Si(CH$_{3}$)$_{3}$–OSiH$_{3}$ + HF$_{2}$⁻(aq) (Si–O cleavage, low-k SiCOH cluster model), 3 extra explicit H2O, [etchant] = 1 M, associative pathway by LC-ωPBE-D3(BJ)/SMD//B3LYP-D4 (remark: this method missed its lab check; in ωB97M-V/SMD it lies below a neighboring minimum, so is no barrier from that side) => free-energy change from the separated reactants to the second transition state (Si–O bond scission accompanied by hydrogen transfer) at 25 °C 80.9 kJ mol⁻¹
cleavage of the Ge–Si bond by aqueous HF$_{2}$⁻ in the GeH(SiH$_{3}$)F-SiH$_{3}$ cluster model of SiGe, 3 extra explicit H2O, [etchant] = 1 M, associative pathway by r2SCAN-D4/SMD//B3LYP-D4 (remark: this method missed its lab check; no saddle was found, so a constrained structure stands in for it) => Gibbs free energy of TS2 (Ge–Si bond cleavage) relative to the separated reactants at 25 °C 142.7 kJ mol⁻¹
In(OH)$_{2}$(H$_{2}$O)-NH$_{2}$ + H$_{2}$O$_{2}$ reaction in water (In–N bond oxidation, cluster model of InN), 3 additional explicit water molecules, 1 M etchant, stepwise oxidation by ωB97M-V/C-PCM//B3LYP-D4 (remark: this method missed its lab check; probably too high, as this functional overestimates saddles with a long O-O bond; includes the metal's uptake of water; the metal may hold too few waters) => Gibbs energy of the second transition state relative to the separated reactants (In-O forms, N-O forms, In-N breaks and O-O breaks, 25 °C) 121.8 kJ/mol
rupture of the Si–O bond of Si(OSiH$_{3}$)(OH)$_{2}$-OSiH$_{3}$ (a molecular model of SiO$_{2}$) by H$_{2}$PO$_{4}$⁻-assisted water attack in aqueous medium, 3 extra explicit H2O, [etchant] = 1 M, associative pathway by ωB97M-V/C-PCM//B3LYP-D4 (remark: this method missed its lab check; in ωB97M-V/SMD it lies below a neighboring minimum, so is no barrier from that side) => relative free energy of the second transition structure (H transfer) at 25 °C, with the sum of the isolated reactants set to zero 47.7 kJ mol⁻¹
aqueous Si–N bond cleavage by HF$_{2}$⁻ at a Si(NH$_{2}$)-NH corner site of the Si$_{4}$(NH)$_{6}$ cage model of silicon nitride (other corners H-terminated), 3 extra explicit H2O, [etchant] = 1 M, associative pathway by r2SCAN-D4/SMD//B3LYP-D4 (remark: this method missed its lab check; in ωB97M-V/SMD it lies below a neighboring minimum, so is no barrier from that side) => Gibbs free energy of TS2 (Si–N bond cleavage) relative to the separated reactants at 25 °C -23.3 kJ mol⁻¹
the aqueous cleavage of the Si-N bond of Si(NH2)(OH)2-N(SiH3)2 (a cluster model of silicon nitride) by water (helped by H3PO4), 3 further explicit waters, etchant at 1 mol/L, associative path by PBE0-D3(BJ)/SMD//B3LYP-D4 (remark: this method missed its lab check; in ωB97M-V/SMD it lies below a neighboring minimum, so is no barrier from that side) => relative free energy of the second transition structure (H transfer) at 25 °C, with the sum of the isolated reactants set to zero -0.3 kJ mol⁻¹
Si–N bond cleavage by aqueous HF$_{2}$⁻ in the silicon nitride cluster model Si(NH$_{2}$)$_{3}$-NHSi(NH$_{2}$)$_{3}$, 3 extra explicit H2O, [etchant] = 1 M, associative pathway by r2SCAN-D4/SMD//B3LYP-D4 (remark: this method missed its lab check; in ωB97M-V/SMD it lies below a neighboring minimum, so is no barrier from that side) => relative free energy of the second transition structure (H transfer) at 25 °C, with the sum of the isolated reactants set to zero 5.7 kJ mol⁻¹
Si-O scission by HF with H$_{3}$PO$_{4}$ (aqueous, SiO$_{2}$ modeled as the cluster Si(OH)$_{3}$-OSiH$_{3}$), associative route in 1 M pre-associated etchant with 3 extra explicit solvent waters by r2SCAN-D4/SMD//B3LYP-D4 (remark: this method missed its lab check; in ωB97M-V/SMD it lies below a neighboring minimum, so is no barrier from that side) => relative free energy of the second transition structure (H transfer) at 25 °C, with the sum of the isolated reactants set to zero 26.5 kJ mol⁻¹, ΔG(separated reactants → Si-O cleavage TS3) at 25 °C 33.7 kJ mol⁻¹
attack of aqueous HF$_{2}$⁻ on the SiGe cluster model GeH(SiH$_{3}$)$_{2}$-GeH$_{3}$ with cleavage of the Ge–Ge bond, 3 additional explicit water molecules, 1 M etchant, direct pathway without adduct formation by r2SCAN-D4/SMD//B3LYP-D4 (remark: this method missed its lab check; no saddle was found, so a constrained structure stands in for it; a structure keeps a stray imaginary mode) => ΔG‡ of TS2 (Ge–O bond making with H transfer, 25 °C) measured from the separated reactants 157.7 kJ mol⁻¹
the aqueous cleavage of the Si-N bond of Si(OH)3-NHSiH3 (a cluster model of silicon nitride) by F⁻, 1 further explicit water, etchant at 1 mol/L, associative path by r2SCAN-D4/SMD//B3LYP-D4 (remark: this method missed its lab check; in ωB97M-V/SMD it lies below a neighboring minimum, so is no barrier from that side; with so few waters the separated reactants lie too high, so the etchant seems too reactive) => relative free energy of the second transition structure (H transfer) at 25 °C, with the sum of the isolated reactants set to zero 17.1 kJ mol⁻¹, relative Gibbs energy of TS3 (Si-N scission and H transfer, 25 °C, separated reactants = 0) 16.2 kJ mol⁻¹
Si–Si bond rupture in aqueous medium with HF as the etching species (silicon represented by the cluster Si(SiH$_{3}$)$_{2}$(OH)–SiH$_{3}$), 1 further explicit water, etchant at 1 mol/L, associative path by ωB97M-V/SMD//B3LYP-D4 (remark: this method missed its lab check; no saddle was found, so a constrained structure stands in for it) => Gibbs free energy of TS2 (Si–Si cleavage and H transfer) relative to the separated reactants at 25 °C 136.0 kJ mol⁻¹
the aqueous cleavage of the Si-O bond of Si(OH)3-OSi(OH)3 (a cluster model of SiO2) by HF with H3PO4, 3 further explicit waters, etchant at 1 mol/L, its parts already together, associative path by LC-ωPBE-D3(BJ)/SMD//B3LYP-D4 (remark: this method missed its lab check; in ωB97M-V/SMD it lies below a neighboring minimum, so is no barrier from that side) => relative free energy of the second transition structure (H transfer) at 25 °C, with the sum of the isolated reactants set to zero 32.6 kJ mol⁻¹
aqueous cleavage of the Si-Si bond of SiH-Si at a corner of a ten-atom cage cut from silicon and capped with H, as on a (111) face (a cluster model of silicon) by F⁻, 3 extra explicit H2O, [etchant] = 1 M, associative pathway by ωB97M-V/C-PCM//B3LYP-D4 (remark: this method missed its lab check; no saddle was found, so a constrained structure stands in for it) => Gibbs energy change from the separated reactants to transition state 2 (Si–Si bond scission) at 25 °C 98.7 kJ mol⁻¹, free-energy change at 25 °C on going from the isolated reactants to the third transition state (formation of the Si-O bond) 99.4 kJ mol⁻¹
breaking of the Ge-O bond in a cluster model of GeO$_{2}$, Ge(OH)$_{3}$-OGe(OH)$_{3}$, on reaction with H$_{2}$SO$_{4}$ in the aqueous phase, associative route in 1 M pre-associated etchant with 3 extra explicit solvent waters by LC-ωPBE-D3(BJ)/SMD//B3LYP-D4 (remark: this method missed its lab check; in ωB97M-V/SMD it lies below a neighboring minimum, so is no barrier from that side) => relative free energy of the second transition structure (H transfer) at 25 °C, with the sum of the isolated reactants set to zero 33.1 kJ mol⁻¹, ΔG(TS3, H transfer) vs. separated reactants at 25 °C 32.6 kJ mol⁻¹, TS4 Gibbs energy ΔG referenced to the separate reactants at 25 °C (Ge–O bond rupture) 33.5 kJ mol⁻¹
cleavage of the Mo–O bond by the oxygen atom of NH$_{2}$OH in a MoO$_{2}$(OH)-OMoO$_{2}$OH cluster representing MoO$_{3}$ in water, 3 additional explicit water molecules, 1 M etchant, pathway in which the metal first binds the incoming group by ωB97M-V/C-PCM//B3LYP-D4 (remark: this method missed its lab check; in ωB97M-V/SMD it lies below a neighboring minimum, so is no barrier from that side; includes the metal's uptake of water; the metal may hold too few waters; forms with a further bridge, which can be much lower, were left out) => free-energy change from the separated reactants to the second transition state (Mo–O bond scission accompanied by hydrogen transfer) at 25 °C 5.8 kJ mol⁻¹
aqueous cleavage of the Sn-O bond of Sn(CH3)(OH)2-OSn(OH)2CH3 (a cluster model of a tin-oxo resist) by H2PO4⁻, 3 additional explicit water molecules, 1 M etchant, pathway in which the metal first binds the incoming group by ωB97M-V/SMD//B3LYP-D4 (remark: this method missed its lab check; in ωB97M-V/SMD it lies below a neighboring minimum, so is no barrier from that side; includes the metal's uptake of water; the metal may hold too few waters; forms with a further bridge, which can be much lower, were left out) => relative free energy of the second transition structure (H transfer) at 25 °C, with the sum of the isolated reactants set to zero -34.9 kJ mol⁻¹
aqueous scission of the silicon–oxygen bond in Si(OSiH$_{3}$)$_{2}$(OH)-OH (a molecular model for SiO$_{2}$) by HF in the presence of H$_{3}$O⁺, associative route in 1 M pre-associated etchant with 3 extra explicit solvent waters by ωB97M-V/C-PCM//B3LYP-D4 (remark: this method missed its lab check; in ωB97M-V/SMD it lies below a neighboring minimum, so is no barrier from that side) => relative free energy of the second transition structure (H transfer) at 25 °C, with the sum of the isolated reactants set to zero 53.2 kJ mol⁻¹, ΔG(TS3, H transfer) vs. separated reactants at 25 °C 33.4 kJ mol⁻¹, Gibbs free energy of the fourth transition state (H transfer) relative to the separated reactants at 25 °C 32.4 kJ mol⁻¹
aqueous cleavage of the Si-O bond of SiH(SiH3)2-OH (a cluster model of silicon) by HF with H3O⁺, associative route in 1 M pre-associated etchant with 3 extra explicit solvent waters by r2SCAN-D4/SMD//B3LYP-D4 (remark: this method missed its lab check; no saddle was found, so a constrained structure stands in for it) => Gibbs free energy of TS2 (Si–O bond cleavage) relative to the separated reactants at 25 °C 38.4 kJ mol⁻¹
OH⁻-induced Si–N bond scission at the Si(OH)$_{2}$-NH unit of the silicon nitride model ring Si(OH)$_{2}$NH(SiH$_{2}$NH)$_{3}$ in water, 3 extra explicit H2O, [etchant] = 1 M, associative pathway by ωB97M-V/C-PCM//B3LYP-D4 (remark: this method missed its lab check; in ωB97M-V/SMD it lies below a neighboring minimum, so is no barrier from that side) => relative free energy of the second transition structure (H transfer) at 25 °C, with the sum of the isolated reactants set to zero 46.5 kJ mol⁻¹, ΔG‡(TS3) relative to separated reactants (Si–N scission + 2 H transfers, 25 °C) 57.2 kJ mol⁻¹
hydrolysis of the Ge–Si bond in the SiGe cluster model GeH$_{2}$(OH)-SiH$_{3}$ by H2O in aqueous solution, adduct-free direct route in pure H₂O, 3 explicit waters in addition to the reactants by PBE0-D3(BJ)/SMD//B3LYP-D4 (remark: this method missed its lab check; in ωB97M-V/SMD it lies below a neighboring minimum, so is no barrier from that side) => ΔG‡ of TS2 (2 H transfers) measured from the separated reactants at 25 °C 136.8 kJ mol⁻¹
the aqueous cleavage of the Si-C bond of Si(OH)3-C(SiH3)3 (a cluster model of SiC or SiCO) by HF, 3 further explicit waters, etchant at 1 mol/L, associative path by r2SCAN-D4/SMD//B3LYP-D4 (remark: this method missed its lab check; no saddle was found, so a constrained structure stands in for it) => Gibbs energy of the second transition state relative to the separated reactants (Si-C breaks, 25 °C) 91.5 kJ/mol
the aqueous cleavage of the Si-Si bond of SiH2F-SiH3 (a cluster model of silicon) by water, 3 further explicit waters, in pure water, associative path by r2SCAN-D4/SMD//B3LYP-D4 (remark: this method missed its lab check; the vibrations don't confirm a saddle) => Gibbs energy change from the separated reactants to transition state 2 (Si–Si bond scission) at 25 °C 84.0 kJ mol⁻¹
the aqueous cleavage of the Ge-O bond of Ge(OH)3-OGe(OH)3 (a cluster model of GeO2) by HF with H3O⁺, 3 further explicit waters, etchant at 1 mol/L, its parts already together, associative path by PBE0-D3(BJ)/SMD//B3LYP-D4 (remark: this method missed its lab check; in ωB97M-V/SMD it lies below a neighboring minimum, so is no barrier from that side) => relative free energy of the second transition structure (H transfer) at 25 °C, with the sum of the isolated reactants set to zero 17.0 kJ mol⁻¹
the aqueous cleavage of the Si-O bond of Si(OSiH3)F2-OSiH3 (a cluster model of SiO2) by HF with H3PO4, 3 further explicit waters, etchant at 1 mol/L, its parts already together, associative path by PBE0-D3(BJ)/SMD//B3LYP-D4 (remark: this method missed its lab check; in ωB97M-V/SMD it lies below a neighboring minimum, so is no barrier from that side) => relative free energy of the second transition structure (H transfer) at 25 °C, with the sum of the isolated reactants set to zero 35.7 kJ mol⁻¹
aqueous scission of the silicon–oxygen bond in Si(OSiH$_{3}$)$_{2}$Cl-OSiH$_{3}$ (a molecular model for SiO$_{2}$) by HF in the presence of H$_{3}$O⁺, associative route in 1 M pre-associated etchant with 3 extra explicit solvent waters by r2SCAN-D4/SMD//B3LYP-D4 (remark: this method missed its lab check; in ωB97M-V/SMD it lies below a neighboring minimum, so is no barrier from that side) => relative free energy of the second transition structure (H transfer) at 25 °C, with the sum of the isolated reactants set to zero 51.8 kJ mol⁻¹, ΔG(separated reactants → Si-O cleavage TS3) at 25 °C 56.2 kJ mol⁻¹
the aqueous cleavage of the Si-Si bond of SiF-Si at a corner of a ten-atom cage cut from silicon and capped with H, as on a (111) face (a cluster model of silicon) by F⁻, 3 further explicit waters, etchant at 1 mol/L, associative path by PBE0-D3(BJ)/SMD//B3LYP-D4 (remark: this method missed its lab check; no saddle was found, so a constrained structure stands in for it) => Gibbs energy change from the separated reactants to transition state 2 (Si–Si bond scission) at 25 °C 78.6 kJ mol⁻¹, free-energy change at 25 °C on going from the isolated reactants to the third transition state (formation of the Si-O bond) 86.9 kJ mol⁻¹
Si-N bond breaking by H2O (H$_{3}$PO$_{4}$-assisted, aqueous, Si3N4 cluster model SiH(OH)$_{2}$-NHSiH$_{3}$), 3 extra explicit H2O, [etchant] = 1 M, associative pathway by r2SCAN-D4/SMD//B3LYP-D4 (remark: this method missed its lab check; in ωB97M-V/SMD it lies below a neighboring minimum, so is no barrier from that side) => relative free energy of the second transition structure (H transfer) at 25 °C, with the sum of the isolated reactants set to zero 3.7 kJ mol⁻¹
GeH$_{2}$(OH)-TeGeH$_{3}$ + Br$_{2}$ reaction in water (Ge–Te bond oxidation, cluster model of GeTe), 3 additional explicit water molecules, 1 M etchant, stepwise oxidation by ωB97M-V/C-PCM//B3LYP-D4 (remark: this method missed its lab check; the vibrations don't confirm a saddle) => Gibbs energy of the second transition state relative to the separated reactants (Ge-O forms, Ge-Te breaks and Br-Br breaks, 25 °C) -20.7 kJ/mol
Si–N acid hydrolysis with H$_{3}$O⁺(aq) at Si(OH)$_{2}$-NH in cyclo-Si(OH)$_{2}$NH(SiH$_{2}$NH) (Si3N4 cluster model), 3 extra explicit H2O, [etchant] = 1 M, associative pathway by r2SCAN-D4/SMD//B3LYP-D4 (remark: this method missed its lab check; in ωB97M-V/SMD it lies below a neighboring minimum, so is no barrier from that side) => free-energy change from the separated reactants to the second transition state (Si–N bond scission accompanied by hydrogen transfer) at 25 °C -35.9 kJ mol⁻¹
the aqueous cleavage of the Si-H bond of Si(OSiH3)3-H (a cluster model of silicon's native oxide) by HF2⁻, 3 further explicit waters, etchant at 1 mol/L, associative path by r2SCAN-D4/SMD//B3LYP-D4 (remark: this method missed its lab check; in ωB97M-V/SMD it lies below a neighboring minimum, so is no barrier from that side) => Gibbs free energy of TS2 (Si–O bond cleavage) relative to the separated reactants at 25 °C 61.7 kJ mol⁻¹
breaking of the Hf-O bond in a cluster model of HfO$_{2}$, Hf(OH)$_{3}$-OHf(OH)$_{3}$, on reaction with H$_{2}$SO$_{4}$ in the aqueous phase, via initial addition of the incoming ligand to the metal, 1 M etchant as a preformed complex, 3 added explicit waters by PBE0-D3(BJ)/SMD//B3LYP-D4 (remark: this method missed its lab check; in ωB97M-V/SMD it lies below a neighboring minimum, so is no barrier from that side; includes the metal's uptake of water; the metal may hold too few waters; forms with a further bridge, which can be much lower, were left out) => relative free energy of the second transition structure (H transfer) at 25 °C, with the sum of the isolated reactants set to zero -115.7 kJ mol⁻¹
the aqueous cleavage of the In-O bond of In(OH)2(H2O)-OSn(OH)3 (a cluster model of an oxide of In, Ga, Zn or Sn, such as IGZO or ITO) by oxalic acid, 3 further explicit waters, etchant at 1 mol/L, a path on which the metal first binds the new group by PBE0-D3(BJ)/SMD//B3LYP-D4 (remark: this method missed its lab check; no saddle was found, so a constrained structure stands in for it; includes the metal's uptake of water; the metal may hold too few waters; forms with a further bridge, which can be much lower, were left out) => Gibbs free energy of TS2 (In–O bond formation) relative to the separated reactants at 25 °C -14.3 kJ mol⁻¹